DFT results

compound; space group; functional; remark; cell volume per atom [Å3/atom]
CrMo3Fe16Rh4; P-43m; DFT-PBEsol; doubtful; 11.7
CrTiSiN; No. 160; DFT-r2SCAN; -; 11.8